Computed values

With a mean-field microkinetic model on rev-vdW-DF2 (worse than guessing on published processes), we obtain for thermal atomic layer deposition of rhodium on Rh(111) from rhodium acetylacetonate (Rh(acac)3) and HCOOH (doses: 10 Pa for 2 s then 100 Pa for 10 s, with 5 s purges, acac: acetylacetonate) (remark: this model missed its lab check; the model has no sink for the precursor's carbon, so any that stays limits growth; no sign that the precursor is stable; the precursor may go on decomposing, so the real window may end far lower; the film may be impure) an atomic layer deposition window, upper temperature (scanned 50–400 °C) of 400 °C.